Calculated properties

[a learned potential, quasi-harmonic to first order, on a structure that the potential relaxed and DFT didn't] monoclinic YBi3Cr4O12 (space group Pm): mean linear thermal expansion at 300 K by a learned potential = 7.6 10⁻⁶/K, mean linear thermal expansion from 300 to 1000 K by a learned potential = 8.9 10⁻⁶/K, mean Grüneisen parameter at 300 K by a learned potential = 1.53, thermal pressure coefficient at 300 K by a learned potential = 4.41 MPa/K
[a learned potential, quasi-harmonic to first order, on a structure that the potential relaxed and DFT didn't] cubic La3Se4 (space group I-43d): mean linear thermal expansion at 300 K by a learned potential = 15.8 10⁻⁶/K, mean linear thermal expansion from 300 to 1000 K by a learned potential = 16.1 10⁻⁶/K, mean Grüneisen parameter at 300 K by a learned potential = 2.28, thermal pressure coefficient at 300 K by a learned potential = 3.51 MPa/K, thermal expansion along a at 300 K by a learned potential = 15.8 10⁻⁶/K, thermal expansion along b at 300 K by a learned potential = 15.8 10⁻⁶/K
[a learned potential, quasi-harmonic to first order, on a structure that the potential relaxed and DFT didn't] cubic Ca2Tm6CP6 (space group Fm-3m): mean linear thermal expansion at 300 K by a learned potential = 8.8 10⁻⁶/K, mean linear thermal expansion from 300 to 1000 K by a learned potential = 9.4 10⁻⁶/K, mean Grüneisen parameter at 300 K by a learned potential = 1.27, thermal pressure coefficient at 300 K by a learned potential = 2.07 MPa/K, thermal expansion along a at 300 K by a learned potential = 8.8 10⁻⁶/K, thermal expansion along b at 300 K by a learned potential = 8.8 10⁻⁶/K
[a learned potential, quasi-harmonic to first order, on a structure that the potential relaxed and DFT didn't] trigonal ScGa3S6 (space group P-31c): mean linear thermal expansion at 300 K by a learned potential = 10.5 10⁻⁶/K, mean linear thermal expansion from 300 to 1000 K by a learned potential = 11.3 10⁻⁶/K, mean Grüneisen parameter at 300 K by a learned potential = 0.36, thermal pressure coefficient at 300 K by a learned potential = 0.47 MPa/K, thermal expansion along a at 300 K by a learned potential = 14.2 10⁻⁶/K, thermal expansion along b at 300 K by a learned potential = 14.2 10⁻⁶/K
[a learned potential, quasi-harmonic to first order, on a structure that the potential relaxed and DFT didn't] LaAlTeO6 (space group P6322): mean linear thermal expansion at 300 K by a learned potential = 4.7 10⁻⁶/K, mean linear thermal expansion from 300 to 1000 K by a learned potential = 6.1 10⁻⁶/K, mean Grüneisen parameter at 300 K by a learned potential = 0.93, thermal pressure coefficient at 300 K by a learned potential = 2.13 MPa/K, thermal expansion along a at 300 K by a learned potential = 5.5 10⁻⁶/K, thermal expansion along b at 300 K by a learned potential = 5.5 10⁻⁶/K
[a learned potential, quasi-harmonic to first order, on a structure that the potential relaxed and DFT didn't] cubic Ba2CrNbO6 (space group Fm-3m): mean linear thermal expansion at 300 K by a learned potential = 7.8 10⁻⁶/K, mean linear thermal expansion from 300 to 1000 K by a learned potential = 9.1 10⁻⁶/K, mean Grüneisen parameter at 300 K by a learned potential = 1.60, thermal pressure coefficient at 300 K by a learned potential = 4.07 MPa/K, thermal expansion along a at 300 K by a learned potential = 7.8 10⁻⁶/K, thermal expansion along b at 300 K by a learned potential = 7.8 10⁻⁶/K
[a learned potential, quasi-harmonic to first order, on a structure that the potential relaxed and DFT didn't] LaCo13 (space group Fm-3c): mean linear thermal expansion at 300 K by a learned potential = 11.0 10⁻⁶/K, mean linear thermal expansion from 300 to 1000 K by a learned potential = 11.6 10⁻⁶/K, mean Grüneisen parameter at 300 K by a learned potential = 1.68, thermal pressure coefficient at 300 K by a learned potential = 5.10 MPa/K, thermal expansion along a at 300 K by a learned potential = 11.0 10⁻⁶/K, thermal expansion along b at 300 K by a learned potential = 11.0 10⁻⁶/K